First-principles data

amorphous HfO2 surface with an OH density of 6.7 nm⁻², reaction OH* + OctSH → C8H17S* + H2O (OctSH = 1-octanethiol), surface cell area 2.39 nm² | r2SCAN+rVV10 (remark: not checked against measurements; one patch of a glass that a learned potential made) | reaction energy (from the separated reactants to the adsorbed products) -1.21 eV | reaction energy (from the separated reactants to the separated products) -0.26 eV | reaction energy (from the separated reactants to the separated products, with the surface annealed) -0.46 eV | desorption energy of the gaseous product 0.95 eV
bare Ru(10-10) slab, tetrakis(dimethylamido)hafnium adsorbed on a full inhibitor layer of (dimethylamino)trimethylsilane (bound by SiMe3(NMe2) → SiC5H14N* + ½ H2; 2.2 per nm²), less one molecule per cell,, surface cell area 0.92 nm² | r2SCAN+rVV10 (remark: crowded by its periodic images; its electronic state is in doubt; r2SCAN+rVV10's magnetism here may be an artefact) | shortest distance from the molecule's H to the surface's Ru 2.05 Å | height of the precursor's Hf above the undisturbed layer's top heavy atom 0.2 Å | net Bader charge of the adsorbed molecule 0.01 e
TiN (100), bare, inhibitor layer of benzaldehyde (bound by benzaldehyde → benzaldehyde*), surface cell area 1.78 nm² | optB88-vdW//r2SCAN+rVV10 (remark: r2SCAN+rVV10 missed its lab check on layers' densities and losses; some of the full layer's molecules are radicals) | saturation coverage (until sites run out or further molecules gain over 0.5 eV less than the first) 2.8 molecules per nm²
amorphous SiO2 surface with an OH density of 4.1 nm⁻², reaction O-[C5H10F3Si]* + MoO2Cl2 → O-MoOCl2(O[C5H10F3Si])* at a full inhibitor layer of (dimethylamino)dimethyl(3,3,3-trifluoropropyl)silane (bound by SiMe2(C2H4CF3)(NMe2) + H* → SiC5H10F3* + C2H7N; 2.1 per nm²), less one molecule per cell,, surface cell area 1.45 nm² | ωB97M-V//r2SCAN+rVV10 (remark: not checked against measurements; one patch of a glass that a learned potential made; the slab has a lower form) | transition-state energy (relative to the separated reactants) 0.92 eV | activation barrier (from the adsorbed state) 1.71 eV | reaction energy (from the separated reactants to the adsorbed products) -0.52 eV
bare W(110), tricarbonyl(cycloheptatriene)molybdenum adsorbed on a full inhibitor layer of pyridine (bound by pyridine → C5H4N* + ½ H2; 4.7 per nm²), 1.48 nm² cell, gas at 10 Pa | transition-state theory on optB88-vdW//r2SCAN+rVV10 (remark: not checked against measurements; with estimated vibrations) | log10 of the equilibrium fractional coverage by the intact molecule, ignoring reactions (250 °C) -7.6
bare Cu(110) slab, MoO2Cl2 adsorbed on a full inhibitor layer of aniline (bound by aniline → C6H6N* + ½ H2; 3.7 per nm²), surface cell area 1.08 nm² | r2SCAN+rVV10 (remark: not checked against measurements; it binds more strongly between the inhibitors) | molecular adsorption energy (negative if bound) -0.77 eV